DFT results

LiBC(11-20) (P6_3/mmc, #194), 8.2 Å thin film / DFT (PBEsol) / conduction band minimum below the vacuum level 3.4 eV
SrLaO4(010) (Cm, #8), 8.1 Å thin film / HSE06 hybrid DFT (remark: doubtful) / conduction band minimum below the vacuum level 4.8 eV
Sn2O3, Sb substituting for Sn (6-fold site) in a sheet, 1 in 12 / r²SCAN+D3(BJ)-ATM (remark: doubtful) / conduction band minimum below the vacuum level 3.9 eV
CaZrO3 (Cmcm), (010) surface, 15.5 Å film / HISS / conduction band minimum below the vacuum level 1.1 eV